crystal & symmetry & system & experiment & theory & remark & calculated VBM–CBM gap [eV] \\
\hline
Cu2HgSiSeTe3 & Cm & - & - & GGA-PBEsol & - & 0.00 \\
PbH3BrClF & Pnma & - & - & rVV10 & - & 2.26 \\
Hf$_{4}$MoSi$_{3}$ & I4/mcm, no. 140 & - & - & r2SCAN meta-GGA & - & 0.00 \\
Ca$_{3}$Ga$_{2}$O$_{6}$ & I4/mmm, no. 139 & +2% [100] uniaxial strain & - & evGW0@r²SCAN & - & 3.65 \\
Al$_{7}$Sb$_{5}$As$_{2}$ & R3m, no. 160 & P = 3 GPa & - & HSE06 hybrid DFT & - & 1.26 \\
BaAl$_{4}$O$_{7}$ & C2/c, no. 15 & +3.6% [001] uniaxial strain & - & HSE06 hybrid DFT & - & 5.59 \\
SrGe$_{2}$Se$_{3}$ & Immm, no. 71 & lattice parameters set to SrSn$_{2}$Se$_{3}$ values & - & HSE06 hybrid DFT & - & 1.66 \\
ZrRuAs & P31m, no. 157 & lattice parameters set to ZrRuP values & unstrained ZrRuAs (Fe2P type, P-62m): band gap = 0 eV (a metal, no gap) & AM05 & - & 0.00 \\
YTa4Mn5 & P4/mmm & on the lattice of YHf4Mn5 & - & GGA-PBEsol & - & 0.00 \\
Bi2TaVO8 & P2/c & - & - & HSE06 hybrid DFT & - & 3.79 \\
Hg$_{3}$ZnSe$_{4}$ & Amm2, no. 38 & (100) biaxial strain, ε = +0.5% & - & r2SCAN meta-GGA & - & 0.00 \\
GaAlPAs & Pmm2, no. 25 & (100) biaxial strain, ε = +1.5% & - & QSGW & - & 2.03 \\
Ti$_{4}$NbN$_{5}$ & I4/mmm, no. 139 & - & - & GGA-PBEsol & - & 0.00 \\
Sr2CaRuO6 & I4/m & -2.4% biaxial strain in the (001) plane, other dimensions held & - & PBEsol+DMFT & - & 0.00 \\
Hf$_{2}$PtGe & P2$_{1}$/m, no. 11 & - & - & HSE06 hybrid DFT & - & 0.00 \\
Ga$_{4}$Al$_{4}$Te$_{3}$SeS$_{4}$ & P3m1, no. 156 & -4.5% [11$\bar{2}$0] uniaxial strain & - & PBEsol0 & - & 1.72 \\
SrPdPO$_{6}$ & P312, no. 149 & - & - & TM & - & 0.00 \\
Rb$_{2}$PdH$_{6}$ & Fm$\bar{3}$m, no. 225 & (001) biaxial strain, ε = +0.5% & - & mBJ & - & 5.04 \\
LaLiCdAs$_{2}$ & P3m1, no. 156 & - & - & DSH & - & 1.16 \\
BaVAsO$_{6}$ & P312, no. 149 & - & - & LC-ωPBE & - & 8.33 \\
SrCaPt$_{4}$Sb$_{4}$ & P4mm, no. 99 & (001) biaxial strain, ε = +4.5% & - & HSE06 hybrid DFT & - & 0.00 \\
Sb$_{7}$GaP$_{2}$As$_{6}$ & Pmm2, no. 25 & - & - & HSE06 hybrid DFT & - & 0.00 \\
C & C2/m, no. 12 & - & C (diamond, Fd-3m): band gap = 5.6 eV & DFT-LDA & - & 3.64 \\
Cd2Hg3ZnS6 & Cm & - & - & r2SCAN meta-GGA & - & 0.64 \\
zincblende WC & - & - & WC (P-6m2): band gap = 0 eV (a metal, no gap) & DFT-LDA & - & 0.00 \\
Au$_{6}$BBi$_{2}$ & Fm$\bar{3}$m, no. 225 & lattice parameters set to Pd$_{6}$BBi$_{2}$ values & - & HSE12s & - & 0.00 \\
CuSO$_{4}$ & I$\bar{4}$, no. 82 & - & - & GW (G0W0 from HSE06) & doubtful: the cells may be in different spin or electronic states, so their differences needn't come from the stated change & 5.90 \\
NbTa$_{2}$W$_{5}$ & Pm, no. 6 & - & - & GGA-PBEsol & - & 0.00 \\
Rb$_{3}$CoH$_{6}$ & Fm$\bar{3}$m, no. 225 & +2.4% biaxial strain parallel to (111), zero out-of-plane strain & - & B1WC & - & 3.78 \\
BaSr$_{2}$Cd$_{3}$O$_{6}$ & C2, no. 5 & - & - & optB86b-vdW & - & 1.52 \\
Co$_{2}$NiGa & P4/mmm, no. 123 & - & - & MS-B86bl & - & 0.00 \\
C$_{9}$H$_{7}$As$_{3}$ & P$\bar{1}$, no. 2 & - & - & HSE06+D3(BJ) & - & 1.21 \\